Calculated properties

BaCaTi2O6 (space group Amm2), under biaxial strain of -3% in the (010) plane / r2SCAN meta-GGA / electron effective mass: 0.84 mₑ